| Crystal | Space group | Theory | Result |
|---|---|---|---|
| Ag3SnTe3 | R-3 | hybrid DFT (HSE06) | formation energy per atom -0.14 eV per atom |
| Al8BiAs7 | F-43m | DFT (r2SCAN) | atomic volume 23.9 Å^3/atom |